bare molybdenum(110), reaction SiPh(OMe)3 → SiPh(OMe)2* + OMe* (SiPh(OMe)3 = trimethoxy(phenyl)silane), surface cell area 1.12 nm² / r2SCAN+rVV10 (remark: not checked against measurements) / reaction energy from the separated reactants to the adsorbed products, with the surface annealed: -5.04 eV
wurtzite Al0.67Sc0.33N with silicon substituted on 18.8% of cation sites and a compensating cation-vacancy concentration of 6.25% of cation sites, σ = 0, single SQS configuration, Al20Sc16Si9N48 / r2SCAN+rVV10 / mean Born effective charge of aluminum at right angles to the c axis: 2.67 e / average Born effective charge of Al, ∥ c: 2.75 e / mean Born effective charge of scandium at right angles to the c axis: 3.08 e / average Born effective charge of Sc, ∥ c: 3.28 e / mean Born effective charge of silicon at right angles to the c axis: 3.33 e / average Born effective charge of Si, ∥ c: 3.49 e
an extra Ga atom in amorphous Ta2N, relaxed from the largest voids, mean over sites / PBEsol on r2SCAN geometries (remark: the same calculation in r2SCAN missed its lab check; a learned potential made the glass; other atoms move most in some hops; single hops understate the barrier to diffusion) / minimum single-hop barrier: 2.49 eV / formation energy of the saddle-point configuration of the lowest-barrier hop, with μ_Ga = E(bulk Ga): 2.02 eV
cyclic CH(CH2CH3)CH2CH2CH2CH2CH2 adsorbed on the Ru(10-11) surface / r2SCAN+rVV10//rev-vdW-DF2 (remark: the same calculation in rev-vdW-DF2 missed its lab check) / energy of adsorption (negative = exothermic): -1.20 eV / formation energy with CH4(g) and H2(g) as reference states: 4.50 eV
Ti(OMe)4 adsorbed on fluorinated α-Al2O3(0001), with 15.3 bridging F per nm², 0.73 intact molecules per nm² / r2SCAN+rVV10 / slab deformation energy: 0.03 eV / ΔE_def of the adsorbate: 0.04 eV / interaction energy of the deformed adsorbate and surface: -0.63 eV / Ec^nl contribution to E_ads: -0.41 eV
amorphous InGaZnO_x (In/Ga/Zn molar ratio 5/1/6), O atom (of a hydroxyl; neighbours Zn at 2.03 Å (which has 4 O), In at 2.25 Å (6 O), In at 2.33 Å (6 O); H at 0.971 Å; 0.97 Å from the defect) at interstitial H (charge +1; as a hydroxyl; nearest metals Zn at 2.4 Å, Zn at 2.6 Å, In at 2.7 Å, In at 2.9 Å and Zn at 3.0 Å) / r2SCAN with half a core hole (remark: such values missed their lab check; a learned potential made the glass) / O K-edge XANES onset shift (same atom, with defect minus without): 2.58 eV / defect-induced shift of the same atom's O K-edge absorption centroid: 1.42 eV
the reaction Rh(cyclo[CH2CH2CHCHCH2CHCHCH])(EtCp)* → Rh(EtCp)* + cyclo[CH2CH2CHCHCH2CHCHCH]* on Rh(211) / RPBE//rev-vdW-DF2 (remark: close to its periodic image, so may depend on the cell's size; the barrier may be far too high, as the path may not begin at the reactant's lowest pose) / Ea from the adsorbed reactant: 0.68 eV
reaction AlH3I* + Cu* → AlH2I* + CuH* on Cu(111) / r2SCAN+rVV10//rev-vdW-DF2 (remark: the same calculation in rev-vdW-DF2 missed its lab check; a bond is so stretched that an adsorbate may be little more than its pieces) / activation energy relative to the separately adsorbed reactants: 0.18 eV
interstitial boron just below the aluminum-terminated (001) surface of θ-phase CuAl2, 1.4 B atoms/nm², lowest-energy site 2.15–4.3 Å below the surface / rev-vdW-DF2 / largest atomic displacement in the host lattice: 0.81 angstrom / host deformation energy: 0.90 eV
two-atom system of uncharged Rb and Ba in free space, ΔE = E_pair − ΣE_atom, lowest electronic state identified / scalar-relativistic LDA (remark: not checked against measurements) / V(r = 3.75 Å): -0.141 eV / V(r = 4 Å): -0.274 eV
hydroxylated monoclinic HfO2(001) surface bearing 7.6 bridging OH/nm², after 5.7 OH/nm² were substituted by Br, 1.05 nm² supercell / r2SCAN+rVV10 / initial-state mean Bader charge of the surface hafnium atoms that go on to bond 1 added Br: 2.71 e / ⟨q_Bader⟩ after modification, surface Hf coordinated by 1 added Br: 2.65 e / average initial length of the Hf–O back bonds left unbroken by the modification, for surface Hf atoms that bond to 1 added Br: 2.142 angstrom / average length of the unbroken Hf–O back bonds after surface modification, for surface Hf atoms with 1 added Br attached: 2.104 angstrom
gaseous SiF(NH2)⁺, doublet, cation of: amidofluorosilicon / ωB97X-D3(BJ) / ZPE: 0.790 eV / harmonic wavenumber of the lowest-frequency vibration: 268 1/cm / highest vibrational frequency in the harmonic approximation: 3626 1/cm
gas-phase reaction BH3(NHMe2) → BH3 + HNMe2 / ωB97M(2)//PBE0-D3(BJ) (remark: this method missed its lab check) / bond dissociation enthalpy at 298 K: 155.2 kJ mol⁻¹
α-cristobalite SiO2(101) with 4.9 single silanols per nm², reaction O-H* + MgCp2 → O-Mg(C5H5)* + CpH (first ligand exchange), 1.63 nm² cell / RPBE//r2SCAN+rVV10 (remark: not checked against measurements) / ΔE_ads before reaction (negative if bound): 0.27 eV / reaction energy from separated reactants to separated products: -0.13 eV / ΔE_rxn from the separated reactants to the separated products, at the most favourable site found: -0.58 eV / product-complex energy relative to the separated reactants (products adsorbed, not yet desorbed): -0.07 eV / E_des of the gaseous product: -0.06 eV
Ga1 N1, complex formed by a Mg dopant on a Ga site and a Ga vacancy, charge -1, spin 3/2, about C1 symmetry, nucleus: Ga with 4 N at 1.93 to 1.95 Å, 5.15 Å from the atom with the most spin / r2SCAN on HSE06 geometries (remark: the sign means little, as η is near 1) / ⁶⁹Ga quadrupole coupling constant: -8.34 MHz
reaction Al(N(CH3)2)3(g) + Ir(CH2CHCH2)(CO)3(g) → IrAl(s) + 3 CH3NCH2(g) + 3/2 C2H4(g) + 3 CO(g) + H2(g) / optB88-vdW//rev-vdW-DF2 (remark: this method missed its lab check, putting depositions too far uphill) / electronic energy change of the reaction, ΔE: 4.60 eV / ΔG_rxn (200 °C, each gas at 1 bar): -0.63 eV / ΔG_rxn (300 °C, each gas at 1 bar): -1.58 eV / ΔG_rxn (400 °C, each gas at 1 bar): -2.52 eV